Crystal & Space group & Functional & Remark & Energy of mixing from ScGaO3 and SbGaO3 in the Pcca structure [meV/atom] \\
\hline
monoclinic Ga4O12SbSc3 & No. 3 & DFT-PBEsol & doubtful: the cell and its end members may not have kept one structure & 7.032 \\